First-principles data

compound & symmetry & method & result \\
\hline
La2RuPdC & No. 123 & r2SCAN & formation energy per atom -0.44 eV/atom \\
Sr3LaMg8 & No. 160 & r2SCAN & average Bader volume per Sr atom 24.2 Å³; average Bader volume per La atom 34.5 Å³; average Bader volume per Mg atom 32.5 Å³ \\
CuPSe4 & No. 15 & r2SCAN+rVV10 & electron effective mass me* at 3° from a 0.50 m_0; effective electron mass in the b direction 0.94 m_0; effective mass of electrons at an angle of 3° to the normal of the ab plane 2.4 m_0 \\
Ba2Zn5In3 & No. 115 & r2SCAN & number of 5p electrons per indium atom in filled states 2.7; occupied In 5p band center relative to the Fermi level -2.47 eV \\
SrCu2ZnGa & Imm2 & r2SCAN & unscreened free-carrier plasma energy ħω_p 5.51 eV; minimum unscreened ħω_p over polarizations 4.32 eV; energy of the lowest plasmon mode 11.95 eV; Q_LSP (−ε′/ε″) at 633 nm 0.96; solar absorptance of an opaque sample 28 %; fraction of daylight transmitted by a 10-nm-thick film 31 % \\
CrTi2Te6 & P-3m1 & r2SCAN+rVV10 & compression modulus 35 GPa \\
NH4HS2O7 & No. 14 & r2SCAN+rVV10 & formation energy per atom -1.10 eV/atom \\
Au2InBi & R-3m & r2SCAN & L* 91; colour parameter a* 3; CIE b* 1; chroma (C*ab) 3 \\